formula  case  theory  remark  ΔE_vac on adsorption [eV]
Ti(OiPr)4 adsorbed on bare Si0.5Ge0.5(100), with buckled dimers (p(2×2))  molecularly adsorbed at 0.41 per nm²  r²SCAN+rVV10  one random arrangement of the alloy  -1.12